A (001)-oriented surface of monoclinic Au₅Zn₂ [No. 15] (11.0 Å thin film) was studied in HSE06 (remark: doubtful: it includes the strain energy of another functional's geometry), where its surface energy γ equals 0.92 J/m^2.

orthorhombic ordered CoTeCl₀.₅Br₀.₅ [No. 25] was studied in rVV10, where its net magnetic moment μ equals 0.02 μB/atom.